Computed values

DFT-PBE run on SrO2 (I4/mmm) finished: effective mass of electrons = 1.04 m_e
PBE+D3(BJ) run on W2S3Se (P3m1, #156) finished: effective mass of electrons = 0.49 m_e
DFT-PBE run on Sr2Ba2TeSe3 (P4mm, #99), periodic 2/2 multilayer finished: effective mass of electrons = 0.40 m_e
rVV10 run on Al2In2SSe3 (P3m1, #156) (remark: doubtful) finished: effective mass of electrons = 0.43 m_e
DFT-PBEsol run on yttrium orthoscandate (P-3m1, #164), periodic 2/2 multilayer finished: effective mass of electrons = 1.03 m_e
PBE+D3 run on Al2PAs (P-4m2, #115) finished: effective mass of electrons = 0.30 m_e
DFT-PBEsol run on Zn2HgCdTe4 (P3m1, #156), periodic 1/1 multilayer (remark: doubtful: the gap is so narrow that the bands may be inverted) finished: effective mass of electrons = 0.04 m_e
DFT-PBE run on ZrHfLaCsO6 (Amm2, #38), periodic 2/2 multilayer finished: effective mass of electrons = 0.82 m_e
DFT-PBEsol run on gallium(III) nitride (P6_3/mmc, #194) (remark: doubtful: it relaxed to a cell whose proportions differ from the given one's by over 8%) finished: effective mass of electrons = 0.15 m_e; vs observed: GaN (P63mc): electron mass = 0.2 m_e
DFT (LDA) run on SnGe3Te2Se2 (Pm, #6) finished: effective mass of electrons = 0.18 m_e
DFT-PBEsol run on AlGaO3 (Cm, #8) finished: effective mass of electrons = 0.32 m_e
DFT-PBEsol run on Zn2HgCdS2Se2 (P3m1, #156), periodic 2/2 multilayer finished: effective mass of electrons = 0.07 m_e
DFT (LDA) run on KTlPb2I6 (Amm2), 1 + 1 superlattice finished: effective mass of electrons = 0.33 m_e
PBE+D3(BJ) run on SiGeN2O (Cm, #8), periodic 2/2 multilayer finished: effective mass of electrons = 0.45 m_e
PBE+D3(BJ) run on AlAsS2Se2 (P-4, #81) finished: effective mass of electrons = 0.72 m_e
DFT-PBE run on SnCsClIBr (P4/mmm, #123), periodic 1/1 multilayer finished: effective mass of electrons = 0.11 m_e
DFT-PBEsol run on SnZrGeSiO8 (Pm, #6), periodic 1/1 multilayer finished: effective mass of electrons = 0.36 m_e
WC run on SnGeSi2O8 (Pm), 1 + 1 superlattice finished: effective mass of electrons = 0.33 m_e
DFT-PBE run on GaAlInScO6 (R3, #146), periodic 1/1 multilayer finished: effective mass of electrons = 0.34 m_e
DFT-r2SCAN run on Li2Rb2SeS (P4mm, #99), periodic 1/1 multilayer finished: effective mass of electrons = 0.32 m_e
DFT-PBEsol run on AlBN2 (P3m1, #156) finished: effective mass of electrons = 0.49 m_e
DFT-PBEsol run on AgRbMg2F6 (P4/mmm, #123), periodic 2/2 multilayer finished: effective mass of electrons = 0.72 m_e
DFT-PBEsol run on Ga2InAlAs4 (P-4m2, #115), periodic 2/2 multilayer finished: effective mass of electrons = 0.03 m_e
DFT-PBE run on AlInPAs (Pm, #6) finished: effective mass of electrons = 0.08 m_e